We ran MS2 on zinc selenide (ZnSe) in P63/mmc (remark: doubtful: it includes the strain energy of another functional's geometry) and found that its energy relative to the P63mc (form 1) phase is 302.3 meV/atom.